Compound	Case	Theory	Remark	Result
amorphous In-Ga-O with In:Ga = 1:2	O atom (neighbours Ga at 1.81 Å (which has 4 O), Ga at 1.85 Å (4 O), In at 2.15 Å (6 O); 3.62 Å from the defect) at an O vacancy with one H 2.7 Å away (charge -1; as H on metal; the missing O was bonded to 1 In and 2 Ga; the metals nearest to the vacant site are Ga at 0.8 Å, In at 2.3 Å, Ga at 2.8 Å, Ga at 3.2 Å and Ga at 3.5 Å)	LAK ΔSCF on r2SCAN geometries	not checked against measurements; a learned potential made the glass; metals trap two of the electrons, and in HSE06 such forms are almost never as stable as charge +1; without the cell's charged background, about 0.2 eV higher per unit of positive charge	O 1s core-level binding energy shift relative to the O average in the defect-free film -0.31 eV
(100) surface of Si₀.₅Ge₀.₅ in the 2×1 reconstruction with one H at each end of every dimer	etch step (*Si)GeH3 + *Ge-H → *Si + *Ge + GeH4(g) (GeH4 leaving, with a neighbour's H; once the site has reacted with 2 H2), at the Ge that starts bonded to H at 1.53, H at 1.53, H at 1.54 and Si at 2.40 Å, whose 2.40 Å bond breaks, 1.22 nm² cell	HSE06-D3(BJ)//r2SCAN+rVV10	its k-points omit Γ, so the gap may be too wide; may include the relief of strain in an etched pit; one random arrangement of the alloy	theoretical thin-slab band gap including surface states after the reaction step and removal of any gaseous product 1.02 eV; highest occupied orbital energy ε_HOMO of the slab relative to E_vac (post-step, any volatile product removed) -5.34 eV; position of the slab's lowest empty electronic level after the step and loss of any gaseous product (vacuum level set to zero) -4.32 eV
c-BN	S_N–V_B center, in its lowest form at each charge	r2SCAN meta-GGA	not checked against measurements	lowest of the three principal elastic dipole components, charge -2, Fermi level pinned to the VBM (positive = lattice dilation) 11.3 eV; intermediate principal value of the force dipole tensor (elastic dipole, positive for dilation of the crystal) in the -2 charge state, E_F at the valence band top 27.8 eV; largest principal elastic dipole component, q = -2, Fermi level referenced to and set at the VBM (positive sign for lattice dilation) 27.8 eV
bare (111)-oriented rhodium surface	ordered monolayer of the phosphonic acid C6H7O3P (R-PO(OH)2 → RPO3H* + ½ H2, R = phenyl), 3.22 molecules per nm², 1 per cell	rev-vdW-DF2	this kind of calculation missed its lab check	molecular layer thickness, taken as the vertical distance from the uncoated surface's top atom to the layer's top atom, H not counted 6.9 angstrom
amorphous In-Zn oxide (In:Zn = 5:1)	O atom (bonded to 3 In; 3.88 Å from the defect) at two interstitial H from a split H2 (charge 0; as one H on metal and a hydroxyl; the metals nearest to either H are In at 1.8 Å, Zn at 2.3 Å, Zn at 2.4 Å, In at 2.8 Å and In at 2.8 Å)	LAK on r2SCAN geometries	such values missed their lab check; a learned potential made the glass	NQCC C_Q for ¹⁷O 5.21 MHz
cluster of 3 Mg atoms on pristine, unpassivated wurtzite ZnO(101̄0)	lowest form found, unreacted with the surface	DFT (PBEsol)	the same calculation in r2SCAN+rVV10 missed its lab check; a larger cell may hold a lower, longer shape; rests on an intact structure that is metastable against reacting with the surface	cluster binding energy per atom vs. separated adatoms on the surface (positive = bound) -0.10 eV; single-atom removal energy, referenced to an isolated adatom on the surface -0.57 eV; energy per atom above the bulk-metal reference -0.15 eV; binding energy per atom relative to free atoms (positive = bound) 1.87 eV
gaseous Se(NH2)(OtBu)	name: amido(tert-butoxo)selenium	G0W0@ωB97X-D3(BJ)//ωB97X-D3(BJ)	-	electron binding energy of occupied level 7, numbered downward from the highest with degenerate levels taken together 13.2 eV; electron binding energy of occupied level 8, numbered downward from the highest with degenerate levels taken together 13.8 eV; electron binding energy of occupied level 9, numbered downward from the highest with degenerate levels taken together 14.3 eV; electron binding energy of occupied level 10, numbered downward from the highest with degenerate levels taken together 14.6 eV; electron binding energy of occupied level 11, numbered downward from the highest with degenerate levels taken together 15.6 eV; electron binding energy of occupied level 12, numbered downward from the highest with degenerate levels taken together 16.1 eV
gas-phase ion-pair formation e⁻ + Co(acac)(CO) → Co(acac)⁻ + CO⁺ + e⁻	acac: acetylacetonato	r2SCAN-D4//ωB97X-D3(BJ)	not checked against measurements	thermochemical threshold at 0 K 15.58 eV